Compound	Case	Theory	Remark	Stable charge with the Fermi level at the VBM of Si0.5Ge0.5 [e]	Stable charge with the Fermi level at the CBM of Si0.5Ge0.5 [e]
a Ge vacancy near the interface of pseudomorphic Si0.5Ge0.5 on Si(001)	7.8 Å into the Si0.5Ge0.5 from interface 1, at a site bonded to 2 Ge + 2 Si	HISS	one site in one model; shallow levels aren't counted; a nearby site is lower; a lower state of another sort isn't counted	0.00	-2